DFT results

Q: What does PBEsol give for AgZnPO4 (space group I-4) (-0.8% biaxial strain in the (001) plane) (remark: without LO-TO splitting)?
A: The highest-frequency Γ mode without LO–TO splitting is 989 cm-1.

Task: estimate the PET-OMat-S (machine-learned potential) result for InGa<sub>4</sub>AsP<sub>4</sub> (space group No. 160).
Answer: lowest zone-center optical phonon frequency (negative if imaginary) 44.64 cm-1, isotropic average of the lattice thermal conductivity tensor at 300 K 25.36 W m-1 K-1, lattice thermal conductivity perpendicular to the c axis at 300 K 29.60 W m-1 K-1 and lattice thermal conductivity (κ<sub>xx</sub> + κ<sub>yy</sub> + κ<sub>zz</sub>)/3 at 300 K with one isotope per element 26.04 W m-1 K-1

Task: estimate the HSE06+D3(BJ) result for ordered Ta<sub>0.5</sub>Nb<sub>1.5</sub>Se (space group No. 99) (ε<sub>biax</sub> = +3% in the (001) plane).
Answer: average volume per atom 17.9 Å^3/atom

Task: estimate the HISS result for La<sub>3</sub>SeS<sub>2</sub> (space group No. 164) (with the lattice vectors of Y<sub>3</sub>SeS<sub>2</sub>).
Answer: N(E) within ~0.2 eV of E<sub>F</sub> 0.377 states/eV per atom

Task: estimate the HSE06 result for In3Ga2P2Sb3 (space group R3m) (-0.5% uniaxial strain along [0001]).
Answer: E<sub>strained</sub> − E<sub>unstrained</sub> 0.226 meV/atom and σ<sub>uniaxial</sub> (tensile > 0) -0.501 GPa

Q: What does PBEsol give for In<sub>4</sub>Al<sub>2</sub>As<sub>3</sub>Sb<sub>3</sub> (space group No. 156)?
A: The computed bandgap energy is 0.00 eV.

Task: estimate the HISS result for CaLa2Hg3 (space group P4/mmm) (remark: without LO-TO splitting).
Answer: highest-frequency Γ mode without LO–TO splitting 154 cm-1

Task: estimate the HSE06 result for AgCuCdSnSe<sub>4</sub> (space group No. 82).
Answer: electron effective mass m* 0.09 m_0

Experiment gives AlP (F-43m) a band gap of 2.45 eV (300 K).
Q: What does HSE06 give for aluminum monophosphide (AlP) (space group No. 136)?
A: The computed bandgap energy is 2.52 eV.

Q: What does HSE06 give for SrAl2PtPb (space group I4mm)?
A: The computed bandgap energy is 0.00 eV.

Task: estimate the AM05 result for TiFeCoGa (space group No. 216).
Answer: average volume per atom 11.7 Å^3/atom

Q: What does r²SCAN give for Rh4TiAl5 (space group P4/mmm)?
A: The electron-phonon resistivity at 300 K is 16.1 uOhm cm.